Within RPBE//r2SCAN+rVV10, the reaction HBr(g) → Br(surface) + 1/2 H2(g) on GaAs(110) surface carrying 1.5 adsorbed bromine atoms per nm², with no adsorbates beforehand (1.35 nm² cell) (remark: r2SCAN+rVV10 missed its lab check on metals) is found to have a mean reaction energy between zero coverage and this coverage of -0.53 eV. The reaction 2 N(surface) + 3 H2O(g) → 3 O(surface) + 2 NH3(g) on O-substituted restructured clean β-Si$_3$N$_4$(0001) (2 N → 3 O, 1.3 per nm²) (1.50 nm² cell) was studied in rev-vdW-DF2//r2SCAN+rVV10 (remark: not checked against measurements; a rebuilt layer, which a real surface needn't reach; its edge-sharing tetrahedra may be unusually reactive), where its mean reaction energy between zero coverage and this coverage equals -5.44 eV and its interval-averaged reaction energy (coverage from 0.7/nm² to the current coverage) equals -6.39 eV. Within rev-vdW-DF2//r2SCAN+rVV10, the reaction 1/2 N2(g) → N(surface) on W(110) + 1.2 N/nm² (adsorbed on the bare surface) (0.85 nm² cell) (remark: r2SCAN+rVV10 missed its lab check) is found to have a mean reaction energy between zero coverage and this coverage of -1.95 eV. The reaction O(surface) + 2 HBr(g) → 2 Br(surface) + H2O(g) on initially bare rutile TiO2(110), after replacing 5.2 O per nm² by 2 Br each (1.15 nm² cell) was studied in rev-vdW-DF2//r2SCAN+rVV10 (remark: not checked against measurements; a rebuilt layer, which a real surface needn't reach; sensitive to the slab's thickness), where its mean reaction energy between zero coverage and this coverage equals -0.46 eV and its interval-averaged reaction energy (coverage from 3.5/nm² to the current coverage) equals 0.05 eV. Within r2SCAN+rVV10, the reaction 1/2 S2(g) → S(surface) on Ru(10$\bar{1}$0) + 17.4 S/nm² (adsorbed on the bare surface) (0.92 nm² cell) (remark: this method missed its lab check; a rebuilt layer, which a real surface needn't reach; r2SCAN+rVV10's magnetism here may be an artefact) is found to have a mean reaction energy between zero coverage and this coverage of -2.07 eV and an interval-averaged reaction energy (coverage from 13.1/nm² to the current coverage) of -0.82 eV. The reaction Cl(g) → Cl(surface) on initially clean Si(111)-(2×2) adatom–rest-atom surface after adsorption of 15.6 Cl atoms per nm² (1.53 nm² cell) was studied in rev-vdW-DF2//r2SCAN+rVV10 (remark: r2SCAN+rVV10 missed its lab check on metals; a rebuilt layer, which a real surface needn't reach), where its mean reaction energy between zero coverage and this coverage equals -3.30 eV. Within rev-vdW-DF2//r2SCAN+rVV10, the reaction HCl(g) → Cl(surface) + 1/2 H2(g) on Cl-covered 4H-SiC(11$\bar{2}$0) (bare starting surface, 14.9 Cl nm⁻²) (1.07 nm² cell) (remark: r2SCAN+rVV10 missed its lab check on metals; a rebuilt layer, which a real surface needn't reach) is found to have a mean reaction energy between zero coverage and this coverage of -0.91 eV. Within HSE06//r2SCAN+rVV10, the reaction O(surface) + 2 HF(g) → 2 F(surface) + H2O(g) on initially unmodified, bare monoclinic WO$_3$(001) in which 1.8 O per square nanometre have each given way to 2 F (1.08 nm² cell) (remark: not checked against measurements) is found to have a mean reaction energy between zero coverage and this coverage of -0.47 eV and an interval-averaged reaction energy (coverage from 0.9/nm² to the current coverage) of -0.33 eV. Within HSE06//r2SCAN+rVV10, the reaction O(surface) + 2 HF(g) → 2 F(surface) + H2O(g) on SrO-terminated tetragonal SrTiO$_3$(001), initially bare, with 0.8 O per nm² each replaced by 2 F (1.21 nm² cell) (remark: not checked against measurements) is found to have a mean reaction energy between zero coverage and this coverage of -2.63 eV. The reaction HCl(g) → HCl(surface, split or whole) on HCl adsorbed at 1.0 nm⁻² on hydroxylated bixbyite Y$_2$O$_3$(111) bearing 3.1 bridge-bonded OH per nm² (1.94 nm² cell) was studied in r2SCAN+rVV10 (remark: not checked against measurements; a rebuilt layer, which a real surface needn't reach), where its mean reaction energy between zero coverage and this coverage equals -2.77 eV and its interval-averaged reaction energy (coverage from 0.5/nm² to the current coverage) equals -2.59 eV. Within HSE06//r2SCAN+rVV10, the reaction H2O(g) → O(surface) + H2(g) on Si0.5Ge0.5(100)-(2×1), with one Cl on each dimer atom, after adsorbing 6.5 O per nm² (1.23 nm² cell) (remark: r2SCAN+rVV10 missed its lab check on metals; a rebuilt layer, which a real surface needn't reach; one random arrangement of the alloy) is found to have a mean reaction energy between zero coverage and this coverage of -1.31 eV. The reaction 1/2 S2(g) → S(surface) on (010) surface of NiSi (indexed in Pnma with b as the shortest axis), initially clean, following adsorption of 14.2 sulfur atoms per nm² (1.13 nm² cell) was studied in rev-vdW-DF2//r2SCAN+rVV10 (remark: not checked against measurements; a rebuilt layer, which a real surface needn't reach; the starting surface has a lower form), where its mean reaction energy between zero coverage and this coverage equals -1.84 eV and its interval-averaged reaction energy (coverage from 10.6/nm² to the current coverage) equals -1.53 eV. Within HSE06//r2SCAN+rVV10, the reaction HCl(g) → HCl(surface, split or whole) on slab of GaN(0001) passivated with OH on ¾ of its uppermost Ga atoms and H$_2$O on the remaining ¼, at an added HCl coverage of 7.6 per nm² (1.05 nm² cell) (remark: not checked against measurements; a rebuilt layer, which a real surface needn't reach; the polar slab has an unscreened field; the starting surface has a lower form) is found to have a mean reaction energy between zero coverage and this coverage of -1.11 eV and an interval-averaged reaction energy (coverage from 5.7/nm² to the current coverage) of -0.78 eV. Within RPBE//r2SCAN+rVV10, the reaction F(g) → F(surface) on Ag(111) + 13.9 F/nm² (adsorbed on the bare surface) (0.86 nm² cell) (remark: r2SCAN+rVV10 missed its lab check; a rebuilt layer, which a real surface needn't reach) is found to have a mean reaction energy between zero coverage and this coverage of -2.94 eV. Within RPBE//r2SCAN+rVV10, the reaction HF(g) → F(surface) + 1/2 H2(g) on Nb(110) + 6.5 F/nm² (adsorbed on the bare surface) (0.92 nm² cell) (remark: r2SCAN+rVV10 missed its lab check) is found to have a mean reaction energy between zero coverage and this coverage of -1.70 eV. Within r2SCAN+rVV10, the reaction 1/2 S2(g) → S(surface) on Mo(211) + 1.0 S/nm² (adsorbed on the bare surface) (0.97 nm² cell) (remark: this method missed its lab check; r2SCAN+rVV10's magnetism here may be an artefact) is found to have a mean reaction energy between zero coverage and this coverage of -3.72 eV. Within rev-vdW-DF2//r2SCAN+rVV10, the reaction O(surface) + H2S(g) → S(surface) + H2O(g) on initially bare rutile GeO2(110), after replacing 5.6 O per nm² by S (1.07 nm² cell) (remark: not checked against measurements; a rebuilt layer, which a real surface needn't reach; sensitive to the slab's thickness) is found to have a mean reaction energy between zero coverage and this coverage of -0.03 eV and an interval-averaged reaction energy (coverage from 3.7/nm² to the current coverage) of -0.24 eV. Within r2SCAN+rVV10, the reaction H(surface) + 1/2 Br2(g) → Br(surface) + 1/2 H2(g) on (2×1)-reconstructed Ge(100) with one H on every dimer atom after H→Br exchange of 1.6 per nm² (1.28 nm² cell) (remark: this method missed its lab check on metals) is found to have a mean reaction energy between zero coverage and this coverage of -1.41 eV. Within RPBE//r2SCAN+rVV10, the reaction OH(surface) + 1/2 Cl2(g) → Cl(surface) + 1/2 O2(g) + 1/2 H2(g) on hydroxylated α-Al2O3(1-102), with 4.1 terminal OH and 4.1 bridging OH per nm², after replacing 8.2 OH per nm² by Cl (1.22 nm² cell) (remark: not checked against measurements; a rebuilt layer, which a real surface needn't reach; the starting surface has a lower form) is found to have a mean reaction energy between zero coverage and this coverage of 1.63 eV. Within rev-vdW-DF2//r2SCAN+rVV10, the reaction H2S(g) → S(surface) + H2(g) on ZrN(100) surface carrying 2.4 adsorbed sulfur atoms per nm², with no adsorbates beforehand (0.84 nm² cell) (remark: not checked against measurements) is found to have a mean reaction energy between zero coverage and this coverage of -1.41 eV. Within HSE06//r2SCAN+rVV10, the reaction H(surface) + 1/2 Cl2(g) → Cl(surface) + 1/2 H2(g) on diamond(100)-(2×1), with one H on each dimer atom, after replacing 7.9 H per nm² by Cl (1.01 nm² cell) (remark: r2SCAN+rVV10 missed its lab check on metals) is found to have a mean reaction energy between zero coverage and this coverage of 0.06 eV. The reaction I(g) → I(surface) on rearranged form of bare C54-TiSi2(001), after adsorbing 7.7 I per nm² (1.57 nm² cell) was studied in RPBE//r2SCAN+rVV10 (remark: not checked against measurements; a rebuilt layer, which a real surface needn't reach), where its mean reaction energy between zero coverage and this coverage equals -1.97 eV. The reaction O(g) → O(surface) on initially bare cubic TaN(100), after adsorbing 20.8 O per nm² (0.77 nm² cell) was studied in RPBE//r2SCAN+rVV10 (remark: not checked against measurements; a rebuilt layer, which a real surface needn't reach; r2SCAN+rVV10's magnetism here may be an artefact; the slab may be too thin; the starting surface has a lower form), where its mean reaction energy between zero coverage and this coverage equals -6.77 eV. Within r2SCAN+rVV10, the reaction S(g) → S(surface) on Ir(100) + 0.9 S/nm² (adsorbed on the bare surface) (1.18 nm² cell) (remark: this method missed its lab check) is found to have a mean reaction energy between zero coverage and this coverage of -6.25 eV.